First-principles data

crystal; case; method; remark; piezoelectric constant d33,f of a clamped film (along its normal) [pm/V]
Lu-doped wurtzite GaN with Lu on 33.3% of cation sites; film orientation (0001), +1% biaxial strain, single quasi-random Ga32Lu16N48 supercell, mono-domain; DFT-PBEsol; the same calculation in r2SCAN+rVV10 missed its lab check; 10.29
polar orthorhombic (Pca21) HfO2; (101) film at +3% biaxial strain, single domain, axis 1 the long one and 3 along the polarization as counted from fluorite; DFT (LDA); "not checked against measurements; functionals disagree widely"; -1.72
polar orthorhombic (Pca21) ZrO2 with Sc on 6.25% of the cation sites and compensating vacancies on 1.56% of the O sites; (001) film at -2% biaxial strain, one quasi-random Zr30Sc2O63 cell, single domain, axis 1 the long one and 3 along the polarization as counted from fluorite; DFT (LDA); "not checked against measurements; functionals disagree widely"; -2.28
wurtzite-type Al0.75Sc0.25N containing Zr at 6.25% of cation sites and charge-balancing cation vacancies at 2.08% of cation sites; film orientation (0001), -1% biaxial strain, single quasi-random Al32Sc12Zr3N48 supercell, mono-domain; DFT-PBEsol; the same calculation in r2SCAN+rVV10 missed its lab check; 12.93